{"formula": "Nd2Zn15Ge2", "sg": "R-3m", "xc": "DFT (r2SCAN)", "average Bader charge of Nd [e]": 1.42, "average Bader charge of Zn [e]": -0.14, "average Bader charge of Ge [e]": -0.37}
{"formula": "Mn1 Ru1 Sn1 Ti1", "sg": "I-4m2", "xc": "DFT (r2SCAN)", "net spin moment [μ_B/atom]": 0.00}
{"formula": "Ca2 Cu1 P3 Pt7", "sg": "I-4m2", "xc": "DFT (r2SCAN)", "unscreened intraband plasma energy [eV]": 2.94, "smallest eigenvalue of the unscreened plasma frequency tensor [eV]": 1.58, "lowest plasmon frequency [eV]": 15.89, "localised surface plasmon Q factor (−ε1/ε2) for 633 nm light": 0.25, "solar absorptance of an opaque sample [%]": 41, "luminous transmittance T_lum for a 10 nm thin film [%]": 26}
{"formula": "Au4 Nb1", "sg": "I4/mmm", "xc": "DFT (r2SCAN)", "average Bader charge of Nb [e]": 1.17, "average Bader charge of Au [e]": -0.29}
{"formula": "Mn1 Pt3 Si4 Sr2", "sg": "P-4m2", "xc": "DFT (r2SCAN)", "absolute value of the spin moment μS at the Mn site (SOC included) [Bohr magnetons]": 3.59, "net spin moment with SOC [μB per formula unit]": 3.40}
{"formula": "Rh2 Sn1 Y1", "sg": "P4/mmm", "xc": "DFT (r2SCAN)", "position of the reflectivity dip [nm]": 400, "minimum reflectance of the dip [%]": 34}
{"formula": "As2 Rh3", "sg": "P-4m2", "xc": "DFT (r2SCAN)", "L*": 79, "CIELAB a*": -1, "b*": 1, "CIELAB chroma C*": 1}
{"formula": "Ag1 Cs2 I6 La1", "sg": "P-3m1", "xc": "r²SCAN+rVV10", "valence-band separation Ev1 − Ev2 [eV]": 0.00}
{"formula": "Ag1 Cl4 K1 Tl1", "sg": "Cmcm", "xc": "r²SCAN+rVV10", "R at λ = 450 nm [%]": 6, "R at λ = 550 nm [%]": 3, "R at λ = 633 nm [%]": 9, "R at λ = 650 nm [%]": 8}
{"formula": "Ba1 Np1 Rb2 Te4", "sg": "P2/m", "xc": "r²SCAN+rVV10", "barium electric field gradient (Vzz) [×10²¹ V/m²]": 4.73, "quadrupole asymmetry parameter for barium": 0.93, "magnitude of CQ(Ba) [MHz]": 27.0, "highest-frequency Ba NQR line [MHz]": 15.3}
{"formula": "Ru1 Se4 W2", "sg": "P-1", "xc": "DFT (r2SCAN)", "first-order pressure coefficient of the electronic gap [meV/GPa]": -13.6, "calculated change in band gap per unit volumetric strain [eV]": 0.68, "calculated aV (lowest direct gap) [eV]": 1.22, "B [GPa]": 49.8}
{"formula": "Ir2 Rh1 Zr4", "sg": "R-3m", "xc": "DFT (r2SCAN)", "R at λ = 450 nm [%]": 41, "R at λ = 550 nm [%]": 45, "R at λ = 633 nm [%]": 52, "R at λ = 650 nm [%]": 53}
{"formula": "Cu4 Ge4 Sc2 Y1", "sg": "Immm", "xc": "DFT (r2SCAN)", "volume per atom [Å3/atom]": 16.3}
{"formula": "Au4 Br1 Cl3", "sg": "Cmm2", "xc": "r²SCAN+rVV10", "calculated minimum direct energy gap [eV]": 1.97, "calculated Eg (with SOC) [eV]": 1.91}
{"formula": "Fe2 Ir1 Pd1", "sg": "P4/mmm", "xc": "DFT (r2SCAN)", "g(EF) [per eV per atom]": 0.65}
{"formula": "Rb2Cr2US6", "sg": "C2/m", "xc": "r²SCAN+rVV10", "formation enthalpy [eV per atom]": -1.42}
{"formula": "Cs1 Er1 Se2", "sg": "R-3m", "xc": "r²SCAN+rVV10 shifted to the HSE06 gap", "long-wavelength index of refraction": 2.29, "electronic contribution to the dielectric constant": 5.23, "refractive index at 589 nm": 2.43, "long-wavelength Δn": 0.062, "refractive-index anisotropy at 589 nm": 0.087, "Abbe number": 11}
{"formula": "C6H4N2O", "sg": "P21/c", "xc": "hybrid DFT (HSE06)", "calculated bandgap energy [eV]": 3.38}
{"formula": "AgCd2GaS4", "sg": "I-42m", "xc": "r²SCAN shifted to the HSE06 gap", "long-wavelength index of refraction": 2.35, "electronic contribution to the dielectric constant": 5.50, "refractive index at 589 nm": 2.56, "long-wavelength Δn": 0.030, "refractive-index anisotropy at 589 nm": 0.056, "direct optical absorption onset E_onset at 1 μm⁻¹ [eV]": 2.22}
{"formula": "Ca2 In1 Ir5 Si2", "sg": "P4/mbm", "xc": "DFT (r2SCAN)", "mean atoms-in-molecules (AIM) basin volume for Ca [Å3]": 11.6, "mean atoms-in-molecules (AIM) basin volume for Ir [Å3]": 22.1, "mean atoms-in-molecules (AIM) basin volume for In [Å3]": 15.9, "mean atoms-in-molecules (AIM) basin volume for Si [Å3]": 8.3}
{"formula": "Ge1 Sc1 Te3", "sg": "P21/m", "xc": "r²SCAN+rVV10", "unscreened intraband plasma energy [eV]": 2.10, "smallest eigenvalue of the unscreened plasma frequency tensor [eV]": 1.43, "lowest plasmon frequency [eV]": 16.59, "solar absorptance of an opaque sample [%]": 57, "luminous transmittance T_lum for a 10 nm thin film [%]": 28, "spectral width of the indefinite-permittivity range [eV]": 0.00}
{"formula": "Ir1 Ni12 Zn3", "sg": "P4/mmm", "xc": "DFT (r2SCAN)", "remark": "metallic, and in good metals electrons carry most of the heat", "ratio of bulk to shear moduli (K/G)": 2.30, "compressional wave velocity [km s⁻¹]": 5.65, "shear wave velocity [km s⁻¹]": 2.96, "average sound velocity [km s⁻¹]": 3.31, "Debye temperature (ΘD) [K]": 442, "lower limit of lattice thermal conductivity [W/(m·K)]": 1.3}
{"formula": "Br5 Cs3 Eu2 I2", "sg": "I4/mmm", "xc": "r²SCAN+rVV10", "effective valence band density of states (300 K) [cm^-3]": 1.2e+21, "ΔE to next VB (same spin) [eV]": 0.00}
{"formula": "La5 Sc3", "sg": "Cmmm", "xc": "DFT (r2SCAN)", "calculated bandgap energy [eV]": 0.00}
{"formula": "Ba2 Ca1 Cu1 Sr1", "sg": "P4/mmm", "xc": "DFT (r2SCAN)", "mean atoms-in-molecules (AIM) basin volume for Ba [Å3]": 42.2, "mean atoms-in-molecules (AIM) basin volume for Sr [Å3]": 68.3, "mean atoms-in-molecules (AIM) basin volume for Ca [Å3]": 39.5, "mean atoms-in-molecules (AIM) basin volume for Cu [Å3]": 49.6}
{"formula": "Ba1 Bi2 Sr2", "sg": "P-3m1", "xc": "r²SCAN+rVV10", "E_hull [meV atom⁻¹]": 6, "E_coh [eV per atom]": 3.37, "mass density [g/cc]": 5.54, "formation energy with SOC [eV per atom]": -1.111}
{"formula": "Cu1 O8 Rh3 Sr2", "sg": "Cm", "xc": "DFT (r2SCAN)", "ΔE to next VB (same spin) [eV]": 0.00}
{"formula": "Ca1 In2 Mg3", "sg": "C2/m", "xc": "DFT (r2SCAN)", "ε2^inter(3 eV)": 11, "ε2^inter(5 eV)": 2.2}
{"formula": "V6CN3", "sg": "R3", "xc": "DFT (r2SCAN)", "volume per atom [Å3/atom]": 9.8}
{"formula": "O4 Ta1 W1", "sg": "Cmmm", "xc": "r²SCAN+U", "volume per atom [Å3/atom]": 12.0}
{"formula": "Ta2 W1", "sg": "P-3m1", "xc": "DFT (r2SCAN)", "optical dielectric constant (real part, 633 nm)": 0.85, "imaginary relative permittivity (2nk) at 633 nm": 18}
{"formula": "Cu1 Sb4 Y2", "sg": "P-4m2", "xc": "r²SCAN+rVV10", "per-atom electron population of the occupied Sb(5p) states": 3.6, "occupied Sb 5p band center relative to the Fermi level [eV]": -2.80}